DFT results

tetragonal (P42/nmc) ZrO2 with Y on 6.25% of the cation sites and compensating vacancies on 1.56% of the O sites, clamped to the polar phase's (111) plane at -2% biaxial strain, in its own lowest orientation, one quasi-random Zr30Y2O63 cell / r²SCAN+rVV10 (remark: this method missed its lab check) / mean static dielectric constant at fixed strain: 36.1 / zero-frequency out-of-plane permittivity, strain-clamped, with the fourfold axis roughly 55° from the film normal: 43.3 / lowest eigenvalue of the clamped static dielectric tensor: 20.4 / intermediate principal static dielectric constant at constant strain: 35.4 / highest principal component of the static clamped-strain permittivity: 52.5
CH3CH2CH adsorbed on Ir(211) / r²SCAN+rVV10//rev-vdW-DF2 (remark: the same calculation in rev-vdW-DF2 missed its lab check) / formation energy referenced to gas-phase CH4 and H2: 1.15 eV
amorphous MoO3 with 4.1 OH/nm² (model of the native oxide on Mo), tetrakis(dimethylamido)hafnium adsorbed on a full inhibitor layer of ethanol (bound by EtOH + OH* → C2H5O* + H2O; 3.4 per nm²), 1.46 nm² periodic slab model / r²SCAN+rVV10 (remark: not checked against measurements; includes a rearrangement of the surface; one patch of a glass that a learned potential made) / molecular ΔE_ads (negative for binding): -1.88 eV
V_O at the 180° (100) DW in polar o-phase ZrO2 (Pca2_1), defect of charge +2 at the 3-coordinated O site (0.25, 0.75, 0.25) in paraelectric parent coordinates, one per 51 Å² of wall, tetragonal pattern unreversed, polar layers unshifted, oxygen staying within its cation tetrahedron as the wall advances / r²SCAN+rVV10 (remark: not checked against measurements; the defect changes its form as the wall passes; a layer can be half reversed, so the wall's places are only nominal; the wall slides freely from some places; the fixed cell favours places midway through a step; depends on the cell's width; uncorrected for its images' field, which can attract the wall) / maximum cumulative energy rise as the domain wall passes the defect, easier direction: 0.774 eV / highest overall energy barrier for domain-wall motion past the defect in the harder direction: 0.782 eV
HOCH + O⁺ + 2e⁻ channel in the electron ionization of gas-phase HCOOH, parent molecule: formic acid / ωB97M-V//ωB97X-D3(BJ) / thermochemical threshold at 0 K: 21.30 eV
wurtzite GaN with Y on 33.3% of the cation sites, (0001) film at -3% biaxial strain, one quasi-random Ga32Y16N48 cell, lowest unconstrained path found for polarization reversal in 48 formula units / HSE06 on r²SCAN+rVV10 geometries (remark: not checked against measurements) / polarization switching barrier: 37.1 meV per formula unit
AlMe2Cl adsorbed on fluorinated bixbyite Y2O3(111), with 9.3 F per nm², adsorbed without dissociation, 0.52/nm² / ωB97M-V//r²SCAN+rVV10 (remark: not checked against measurements; one of several forms of this termination) / adsorption energy relative to half a free dimethylaluminum chloride molecule, [AlMe2Cl]2: -2.00 eV
niobium substituting for titanium at the 180-degree domain wall on (100) in tetragonal PbTiO3, a and b fixed to the SrTiO3 lattice, q = +1, defect site (0.5, 0.5, 0.5) in the paraelectric reference cell, 65 Å² of wall per defect / HSE06 on r²SCAN+rVV10 geometries (remark: not checked against measurements; uncorrected for its images' field, which can attract the wall) / defect–domain-wall binding energy (positive = attractive): 0.033 eV / absolute energy difference between the two domains: 0.001 eV